Simulation summary

Compound; Symmetry; System; Theory; Remark; Surface energy σ [J m-2]
SiGeO4(010) surface; Cmmm; 9.3 Å thick film; LAK; doubtful: it includes the strain energy of another functional's geometry; 1.35
γ-MoC(11-20) surface; P-6m2; 7.3 Å thick film; GGA-PBEsol; doubtful: it includes the strain energy of another functional's geometry; 3.68